First-principles data

| Compound | Space group | Theory | Remark | Total magnetic moment per atom [Bohr magnetons per atom] |
|---|---|---|---|---|
| La32PN31 | Pm-3m | r2SCANh | - | 0.00 |
| PrSiSm | I4/mmm, #139 | r2SCAN+rVV10 | 4f moments left out | 0.00 |
| Mg6Ni16Ge7 | Fm-3m | r²SCAN | - | 0.00 |
| Hf2PSe2 | R-3m | optB86b-vdW | - | 0.00 |
| Cu5Ge | R32, #155 | r2SCAN+rVV10 | - | 0.00 |
| 1T-NiTe2 | P-3m1 | r2SCAN+D4 | - | 0.00 |
| Co3HfSi2 | C2/m, #12 | r²SCAN | - | 0.00 |
| Rh8Ru | I4/mmm, #139 | r²SCAN | - | 0.00 |
| Co2Ge2Th | I4/mmm, #139 | r²SCAN | - | 0.35 |
| O19Sr8V6 | C2/m, #12 | r²SCAN | the magnetic order is undecided | 0.24 |
| As2CoMgO7 | P1, #1 | r2SCAN+U | - | 0.00 |
| Bi2MnZr4 | I4/mcm, #140 | r²SCAN | - | 0.00 |
| In6O12Re | R-3, #148 | r²SCAN | the magnetic order is undecided | 0.05 |
| AgAlP2Se6 | C2, #5 | r2SCAN+rVV10 | - | 0.00 |
| PbSn4Te5 | R-3m, #166 | r2SCAN+rVV10 | - | 0.00 |
| zinc monoarsenide | Pbca, #61 | r2SCAN+D4 | - | 0.00 |